First-principles data

CCCC(CF2)O* → CCCC(CF)O* + F* step on a θ-CuAl2(101) slab with mixed Al/Cu termination by rev-vdW-DF2 → transition-state C–F bond length for the bond being broken 1.77 Å, imaginary frequency of the transition state (magnitude, rigid slab) 97 1/cm, net Bader charge of the adsorbate at the transition state -3.17 e, zero-point energy correction to the forward activation energy -0.08 eV